Calculations on B_Si substitutional defect at the Si(001)-SiO2 interface, abrupt-interface model (1.69×10¹⁴ per cm²) with HSE06 (remark: an idealized interface; this method failed its lab check) yield a segregation energy (from the interior of Si) of -0.25 eV.
With r2SCAN, we obtain for indium replacing silicon at the interface between type-B NiSi2(111) and Si(111) (0.49×10¹⁴ per cm²) (remark: an idealized interface; this method failed its lab check) a segregation energy (from the interior of Si) of -0.89 eV, a segregation energy (from the interior of NiSi2) of -0.01 eV and a shift of the electron barrier (doped less clean) of 0.01 eV.
With HSE06, we obtain for Ag(110) contact on GaAs(110) with As replaced by S at the interface (2.2×10¹⁴ per cm²) (remark: the reference site may not be converged; a lone dopant may differ; an idealized interface; the same calculation in r2SCAN failed its lab check on Si and Ge) a segregation energy (from the interior of GaAs) of -1.23 eV.
Calculations on substitutional Mo on the Ni site at the NiSi2(111)/Si(111) interface, type B orientation (1.95×10¹⁴ per cm²) with r2SCAN (remark: another sort of site lies lower; a nearly equal site gives another shift; a lone dopant may differ; an idealized interface; this method failed its lab check) yield a segregation energy (from the interior of NiSi2) of 0.54 eV and a shift of the electron barrier (doped less clean) of -0.49 eV.